Calculated properties

## HfCrN2 [No. 141]
r2SCAN+SOC results
Cr orbital magnetic moment (spin quantization axis along c): -0.013 μ_B
Hf orbital magnetic moment (spin quantization axis along c): -0.015 μ_B
local orbital moment on Hf for spin quantisation along the a axis: -0.015 μ_B

## Sr2CrPaS6 [P21/c]
r²SCAN results
AFM ordering temperature (TN): 17 K
magnetic transition temperature from mean-field theory (MFT): 24 K
magnon band width: 5.6 meV
maximum magnon velocity: 4.1 km s⁻¹
minimum magnon velocity v_min: 1.7 km s⁻¹

## Y2Ru3Pt [R-3m]
r²SCAN results
Vzz at the Pt nucleus: -25.0 ×10²¹ V/m²
EFG asymmetry parameter η at the Pt site: 0.00

## Ca2HfZrO6 [P21/c], Nb on Hf's site, in the growth that favours it most
r2SCAN with HSE06 band edges results
remark: further charges may be stable
defect formation energy of the +1 charge state for EF at the valence band edge: -3.95 eV
defect formation energy of the 0 charge state for EF at the valence band edge: 0.63 eV
defect formation energy of the -1 charge state for EF at the valence band edge: 5.55 eV
defect formation energy of the -2 charge state for EF at the valence band edge: 11.00 eV
defect formation energy of the -3 charge state for EF at the valence band edge: 17.53 eV

## IrSc6Sb2 [No. 189]
r²SCAN results
absolute value of the nuclear quadrupole coupling constant of antimony: 4.53 MHz
position of the highest-frequency peak in the antimony NQR spectrum: 1.36 MHz

## HfBaN2 [No. 129], Hf on the Ba site
r2SCAN with HSE06 band edges results
remark: further charges may be stable
(2+/+) double donor level below the conduction band: 0.33 eV

## AuAgCa2P2 [No. 187]
r²SCAN results
position of the highest-frequency peak in the gold NQR spectrum: 330 MHz

## In3Ir2Ca3 [No. 62]
r²SCAN results
Vzz at the Ir nucleus: 11.8 ×10²¹ V/m²
EFG asymmetry parameter η at the Ir site: 0.98
absolute value of the nuclear quadrupole coupling constant of iridium: 234 MHz
position of the highest-frequency peak in the iridium NQR spectrum: 134 MHz

## LiBiMnF6 [P-31c]
r2SCAN+SOC results
magnetocrystalline anisotropy constant: -0.27 MJ/m³
MAE: -0.21 meV per magnetic atom

## ZnSmPmLi [No. 99]
r²SCAN results
formation energy from the elements: -0.1 eV atom⁻¹

## K6OCl3 [No. 167]
r2SCAN+rVV10 results
formation energy relative to the convex hull: 30 meV/atom
cohesive energy per atom: 2.94 eV atom⁻¹
theoretical density: 1.94 g/cc

## PbI2 on TiNBr
r2SCAN+rVV10 with HSE06 band edges results
remark: this method failed a lab check: barrier for holes
valence band lineup (bottom layer measured from the top layer): -0.183 eV

## P6_3/mmc molybdenum diselenide (0001) covered by Fm-3m lead telluride (111)
r2SCAN+rVV10 with HSE06 band edges results
remark: this method missed its lab check
conduction band lineup (film measured from the substrate): -0.35 eV

## FeTiAs [No. 189]
r2SCAN+SOC results
magnetocrystalline anisotropy constant: -0.23 MJ/m³
MAE: -0.061 meV per magnetic atom

## Sr3Fe(CN)3 [P-3]
r²SCAN results
Vzz at the C nucleus: -5.14 ×10²¹ V/m²
EFG asymmetry parameter η at the C site: 0.11
Vzz at the N nucleus: -3.08 ×10²¹ V/m²
EFG asymmetry parameter η at the N site: 0.82
absolute value of the nuclear quadrupole coupling constant of nitrogen: 1.52 MHz
position of the highest-frequency peak in the nitrogen NQR spectrum: 1.45 MHz

## AuAg5Te3 [No. 15]
r²SCAN results
Vzz at the Au nucleus: -6.83 ×10²¹ V/m²
EFG asymmetry parameter η at the Au site: 0.18
absolute value of the nuclear quadrupole coupling constant of gold: 90.3 MHz
position of the highest-frequency peak in the gold NQR spectrum: 45.4 MHz

## AuZr2Hf [No. 99], 197Au Mössbauer spectrum
r²SCAN results
quadrupole splitting ΔEQ of Au: -2.22 mm/s
Vzz at the Au nucleus: -21.0 ×10²¹ V/m²
EFG asymmetry parameter η at the Au site: 0.00

## MnMgP [No. 129]
r2SCAN+SOC results
magnetocrystalline anisotropy constant: 0.20 MJ/m³
MAE: 0.059 meV per magnetic atom

## LaPd2PtGe [I4mm]
r²SCAN results
EFG asymmetry parameter η at the Pd site: 0.25

## In3Sr7N2 [No. 65]
r²SCAN results
Vzz at the N nucleus: -0.20 ×10²¹ V/m²
EFG asymmetry parameter η at the N site: 0.90
absolute value of the nuclear quadrupole coupling constant of nitrogen: 0.099 MHz
position of the highest-frequency peak in the nitrogen NQR spectrum: 0.096 MHz

## Cu2S [P43212]
r²SCAN results
polaron-renormalized hole effective mass: 1.3 m₀

## I-42d CuPN2(101) covered by Cm boron carbide (010)
r2SCAN+rVV10 results
interface dipole potential step ΔV: 0.23 eV

## CaLa3Bi4 [Pm-3m]
r2SCAN+rVV10 results
N(EF) including spin-orbit coupling: 0.42 per eV per atom

## Rh5Ni2Fe [No. 139]
r2SCAN+SOC results
magnetocrystalline anisotropy constant: 0.59 MJ/m³
MAE: 0.13 meV per magnetic atom
magnetocrystalline anisotropy field μ₀H_A: 1.9 T
hardness parameter κ: 1.07
theoretical maximum energy product: 128 kJ/m³

## Au8Pt2Pd [No. 12]
r²SCAN results
Vzz at the Pt nucleus: 2.31 ×10²¹ V/m²
EFG asymmetry parameter η at the Pt site: 0.85

## Pd7Ni [No. 225]
r²SCAN results
formation energy relative to the convex hull: 16 meV/atom
cohesive energy per atom: 4.16 eV atom⁻¹
electronic DOS g(EF): 1.14 per eV per atom
bare Sommerfeld coefficient: 21.60 mJ/(mol K²)
theoretical density: 11.44 g/cc

## WLi2O4-IV
r²SCAN results
per-axis rms displacement of Li atoms from equilibrium at 298 K: 0.124 Å
per-axis rms displacement of W atoms from equilibrium at 298 K: 0.077 Å
per-axis rms displacement of O atoms from equilibrium at 298 K: 0.094 Å

## In3FeLa3Ge2 [No. 189]
r²SCAN results
4p-projected electron count per Ge site in the occupied bands: 2.8
occupied Ge 4p band center relative to the Fermi level: -2.15 eV

## BaCa3Pt [I4mm]
r2SCAN+rVV10 results
Vzz at the Pt nucleus: 8.18 ×10²¹ V/m²
EFG asymmetry parameter η at the Pt site: 0.00

## MoPt6Ga [P4/mmm]
r2SCAN+SOC results
Mo orbital magnetic moment (spin quantization axis along c): 0.015 μ_B
orbital moment μL of Mo with magnetisation parallel to [110]: 0.029 μ_B

## Zn4AuCu2Pt [No. 25], 197Au Mössbauer spectrum
r²SCAN results
quadrupole splitting ΔEQ of Au: -0.13 mm/s

## K3Co2F7 [C2], at 300 K
r2SCAN+U results
median speed of heat-carrying phonons: 2.6 km s⁻¹